DFT results

1. RuNiAl2 (P4/mmm), +3% biaxial strain in the (001) plane, other dimensions held: PET-OMat-S (machine-learned potential) strain-induced change in total energy 26.28 meV atom⁻¹, average in-plane stress (σxx + σyy)/2 (tensile > 0) 10.24 GPa
2. ordered Cd0.5Zn0.5S (P3m1), -2.4% uniaxial strain parallel to [1-100]: PBE+D3(BJ) strain-induced change in total energy 2.160 meV atom⁻¹, uniaxial tensile stress (negative in compression) -1.190 GPa
3. Zn3S2Se (Cc), -0.8% uniaxial strain parallel to [100]: PET-OMat-S (machine-learned potential) strain-induced change in total energy 0.339 meV atom⁻¹, uniaxial tensile stress (negative in compression) -0.655 GPa
4. molybdomenite (lead(II) selenite), (001)-plane biaxial strain: -1.6%: rVV10 strain-induced change in total energy 3.594 meV atom⁻¹, average in-plane stress (σxx + σyy)/2 (tensile > 0) -2.270 GPa
5. CdAl4 (R-3m), +2% uniaxial strain parallel to [11-20]: SevenNet-l3i5 (machine-learned potential) strain-induced change in total energy 0.847 meV atom⁻¹, uniaxial tensile stress (negative in compression) 0.683 GPa
6. WMoS2Se2, ultrathin sheet, εxx = +3.2%, other strain components zero, x ∥ shortest lattice vector: DFT-PBE strain-induced change in total energy 10.86 meV atom⁻¹, σ2D (uniaxial, tensile positive) 3.569 N/m
7. CdMgSSe (P3m1), (0001)-plane biaxial strain: -0.75%: revTPSS strain-induced change in total energy 0.779 meV atom⁻¹, average in-plane stress (σxx + σyy)/2 (tensile > 0) -0.590 GPa
8. GdPt4In (F-43m), +1.5% biaxial strain in the (001) plane: CHGNet 0.3.0 (machine-learned potential) strain-induced change in total energy 2.253 meV atom⁻¹, average in-plane stress (σxx + σyy)/2 (tensile > 0) 1.249 GPa
9. HfPtS4 (P2/m), (001)-plane biaxial strain: +1.6%: MACE-MPA-0+D3(BJ) (machine-learned potential) strain-induced change in total energy 3.614 meV atom⁻¹, average in-plane stress (σxx + σyy)/2 (tensile > 0) 1.783 GPa
10. AgGaSeS (I212121), (001)-plane biaxial strain: -3%: PET-MAD-S 1.6 (machine-learned potential) strain-induced change in total energy 7.552 meV atom⁻¹, average in-plane stress (σxx + σyy)/2 (tensile > 0) -1.799 GPa
11. WMoSTe3 (P3m1), -2% biaxial strain in the (0001) plane: rev-vdW-DF2 strain-induced change in total energy 11.10 meV atom⁻¹, average in-plane stress (σxx + σyy)/2 (tensile > 0) -3.872 GPa
12. Sn3Se4S2, ultrathin sheet, in-plane uniaxial ε = +2%, ⊥ shortest lattice translation, other dimensions kept constant: PET-OMat-S (machine-learned potential) strain-induced change in total energy 3.021 meV atom⁻¹, σ2D (uniaxial, tensile positive) 1.101 N/m